Simulation summary

| crystal | symmetry | case | functional | result |
|---|---|---|---|---|
| monoclinic AlNa2RbF6 | P2_1/c, #14 | - | DFT-r2SCAN | unsigned quadrupole coupling constant (QCC) of Na 1.89 MHz; Na NQR frequency ν_NQR (highest line) 1.03 MHz; aluminum electric field gradient (Vzz) -0.51 ×10²¹ V/m²; asymmetry parameter of the electric field gradient at Al 0.89; unsigned quadrupole coupling constant (QCC) of Al 1.79 MHz; Al NQR frequency ν_NQR (highest line) 0.483 MHz |
| rhombohedral MgAgK3Cl6 | R-3m, #166 | - | DFT-HSE06 | computed energy gap 4.87 eV |
| tetragonal Ga8Cu | I4/mmm, #139 | - | DFT-r2SCAN | spectral extent of optical hyperbolicity 0.00 eV; average imaginary part of the interband relative permittivity (800–2500 nm) 124 |
| tetragonal GaIr2Ta2Sb | I-42d, #122 | Ir-193 Moessbauer spectrometry | DFT-r2SCAN | Ir Mössbauer isomer shift with respect to iridium metal 1.32 mm/s |
| orthorhombic PtFe2 | Immm, #71 | - | DFT-r2SCAN | Im ε_inter at ħω = 0.5 eV 41; Im ε_inter at ħω = 0.75 eV 33; Im ε_inter at ħω = 1 eV 26; Im ε_inter at ħω = 1.25 eV 27; Im ε_inter at ħω = 1.5 eV 26; Im ε_inter at ħω = 2 eV 23 |
| orthorhombic PuCdTlTe3 | Cmcm, #63 | - | r2SCAN+rVV10 | Pu 5f electron count per atom (filled states) 5.4; mean energy of the filled plutonium 5f states measured from the valence band edge -0.91 eV; Te 5s electron count per atom (filled states) 1.7; mean energy of the filled tellurium 5s states measured from the valence band edge -10.89 eV; Te 5p electron count per atom (filled states) 4.5; mean energy of the filled tellurium 5p states measured from the valence band edge -2.26 eV |
| monoclinic FeZr2Ge | P2_1/m, #11 | - | DFT-r2SCAN | stiffness matrix element C44 97.9 GPa; stiffness matrix element C55 57.0 GPa; stiffness matrix element C66 90.8 GPa; stiffness matrix element C15 11.8 GPa; stiffness matrix element C25 -18.3 GPa; stiffness matrix element C35 9.9 GPa |
| monoclinic Sc6C2AsS3 | C2/m, #12 | - | DFT-r2SCAN | perceptual lightness L* 68; CIELAB a* -2; colour coordinate b* 5; chroma C* 5 |
| tetragonal K4OI2 | I4/mmm, #139 | - | r2SCAN+rVV10 | formation energy relative to the convex hull 0.0 meV per atom; E_coh per atom 2.88 eV per atom; density 3.00 g/cm^3; heat of formation with spin-orbit effects included -1.518 eV per atom |
| Sr3CdTa2O9 | C2 | - | DFT-r2SCAN | computed minimum direct band gap with spin-orbit coupling 4.30 eV |
| rhombohedral CrIn3Na3O8 | R-3m, #166 | - | r2SCAN+U | mean atomic volume 12.6 Å^3/atom |
| triclinic C28H34CdN6O10 | P-1, #2 | - | DFT-HSE06 | computed smallest direct gap 4.47 eV; computed band gap with SOC 4.46 eV |
| monoclinic PuNpLa2N6 | P2_1/c, #14 | - | DFT-r2SCAN | mh* along a 5.0 m_e; mh* (⊥ ab plane) 12 m_e; hole effective mass along the b axis 16 m_e |
| tetragonal Zn2PAt | I-42d, #122 | - | r2SCAN+rVV10 | mean atomic volume 26.3 Å^3/atom |
| rhombohedral KCmS2 | R-3m, #166 | - | r2SCAN+rVV10 | energy offset ΔE to the next same-spin valence band 0.01 eV |
| BaAg2CuF8 | I-4 | - | DFT-r2SCAN | local magnetic moment on Cu 0.73 μ_B |
| tetragonal Pt4Sc3Ca | P4/mmm, #123 | - | DFT-r2SCAN | reflectance at a wavelength of 450 nm 33 %; reflectance at a wavelength of 550 nm 60 %; reflectance at a wavelength of 633 nm 64 %; reflectance at a wavelength of 650 nm 65 % |
| monoclinic C8H8BrClO | P2_1/c, #14 | - | r2SCAN+rVV10 | C 2p electron count per atom (filled states) 2.8; mean energy of the filled carbon 2p states measured from the valence band edge -5.21 eV; H 1s electron count per atom (filled states) 0.7; mean energy of the filled hydrogen 1s states measured from the valence band edge -6.02 eV; O 2p electron count per atom (filled states) 4.3; mean energy of the filled oxygen 2p states measured from the valence band edge -4.88 eV |
| orthorhombic GaPtNi4 | Imma, #74 | - | DFT-r2SCAN | net magnetic moment μ 0.39 μB/atom |
| cobaltarthurite (CoFe2(AsO4)2(OH)2·4H2O) | - | - | r2SCAN+U | magnetisation μ0M 0.13 T |
| BiSc(PO4)2 | P-3m1 | - | r2SCAN shifted to the HSE06 gap + spin-orbit coupling | direct absorption edge (α = 1 μm⁻¹) 4.25 eV; computed excess of the optical onset over the energy gap 0.03 eV; direct absorption edge (α = 10 μm⁻¹) 4.40 eV; absorption coefficient at 589 nm from direct transitions 0.00 per μm; maximum theoretical PV efficiency for a 0.5-micrometer-thick absorber (direct absorption only) 0.0 % |
| hexagonal AlCdCe3S7 | P6_3, #173 | - | DFT-r2SCAN | magnetisation μ0M 0.13 T |
| cubic AuSbS | P2_13, #198 | Sb-121 Moessbauer spectrometry | DFT-r2SCAN | Sb Mössbauer isomer shift with respect to InSb -3.30 mm/s; Sb Mössbauer quadrupole coupling constant e²qQ -6.88 mm/s; antimony electric field gradient (Vzz) 15.7 ×10²¹ V/m²; asymmetry parameter of the electric field gradient at Sb 0.00 |
| monoclinic HgIF | P2_1/m, #11 | - | r2SCAN+rVV10 | hole effective mass along the b axis 0.33 m_e; mh at 12° to [100] 1.1 m_e; effective mass of holes at 12° to the ab-plane normal 3.0 m_e |